Computed values

Calculations on Fe₂CoMn (P4/mmm) (-0.75% uniaxial strain along [001]) with PBEsol+DMFT yield a maximum dynamically screened moment of a d shell in the paramagnetic state of 1.773 Bohr magnetons and a highest instantaneous on-site magnetic moment of the d electrons of 2.521 Bohr magnetons. With PBEsol+DMFT, we obtain for NiY₆Ge₂ (P6̄2m) (-2% biaxial strain in the (10-10) plane) a maximum dynamically screened moment of a d shell in the paramagnetic state of 0.060 Bohr magnetons, a highest instantaneous on-site magnetic moment of the d electrons of 1.045 Bohr magnetons and a quasiparticle mass enhancement of 1.026.